DFT results

Within HSE, interstitial H atom in the vicinity of the a-ZrO₂/a-Al₂O₃ interface (2.8 Å from interface 1 in a-ZrO₂, bonded to 1 O for q = +1 and to 2 Zr for q = -1) (remark: one site in one model; a metastable level; the H stays a proton, with its electrons on the stack's own atoms; this method missed its lab check) is found to have an ε(0/-1) − E_VBM, a-ZrO₂ of 3.24 eV, a (0/-1) charge transition level below the CBM of amorphous ZrO₂ of 1.82 eV, an ε(0/-1) − E_VBM, a-Al₂O₃ of 3.28 eV and a (0/-1) charge transition level below the CBM of amorphous Al₂O₃ of 2.16 eV.